| Compound | Space group | System | Theory | Remark | Result |
|---|---|---|---|---|---|
| tin antimonide (SnSb) | P6_3/mmc | - | PET-OMAD-S (machine-learned potential) | - | energy of formation 0.0 eV per atom |
| HfZr3O8 | Pmm2 | +0.75% [100] uniaxial strain | DFT (PBEsol) | - | volume 11 Å³ per atom |
| cubic calcium stannate | - | - | GLLB-SC | - | mean electron mass 0.27 electron masses |
| 1T-TiSSe | P3m1 | - | rev-vdW-DF2 | - | energy of formation -1.3 eV per atom |
| zinc silicon nitride (ZnSiN2) | P3m1 | - | PET-MAD-S 1.6 (machine-learned potential) | without LO-TO splitting | top optical phonon 1020 cm⁻¹ |
| 1T-VTe2 | P-3m1 | - | vdW-DF-cx | - | density of states within about 0.2 eV of the Fermi level 0.679 states/eV per atom; mean Fermi velocity 3.128 10⁵ m/s; spin polarisation near the Fermi level 5.76 %; largest spin moment on one atom 0.842 μB |
| Zn3Cd2S3Se2 | R3m | +3% [0001] uniaxial strain | r2SCAN meta-GGA | - | mean transverse strain -0.831 % |
| Sn3MoS8 | R-3m | - | rev-vdW-DF2 | doubtful: differences from other cells or methods may come from unequal k-meshes, smearings or other settings | net moment 0.1 μB per atom |
| CrAgSeTe | R3m | biaxially strained by +1.5% in the (0001) plane | MS2 | doubtful: it includes the strain energy of another functional's geometry | energy relative to the unstrained cell 0.965 meV/atom |
| ZnPbS2 | P3m1 | - | r2SCAN+rVV10 | - | density 5.440 g/cm³; mean distance to the nearest neighbour 2.449 Å; lattice constant a 3.878 Å; lattice constant c 7.890 Å; mean distance from the Zn site to its 4 nearest neighbours 2.353 Å |
| CuAgRbBr4 | P4_2/mmc | biaxially strained by +2% in the (100) plane, cell otherwise fixed | DFT (PBEsol) | - | density of states within about 0.4 eV of the Fermi level 0.212 states/eV per atom; energy relative to the unstrained cell 3.592 meV/atom; mean in-plane stress, positive in tension 0.771 GPa |
| dimanganese phosphide (Mn2P) | P-62m | spin polarization neglected | DFT-LDA | doubtful: the average over energy may be far from the value at the Fermi level itself, and can even change the other way | density of states within about 0.2 eV of the Fermi level 1.059 states/eV per atom |